Computed values

rVV10 run on C₅H₁₀F₆N₂O₄S₂ (space group #14) finished: enthalpy of formation = -0.77 eV per atom
hybrid DFT (HSE06) run on Cs₃NbSe₂Te₂ (space group #42) finished: enthalpy of formation = -1.12 eV per atom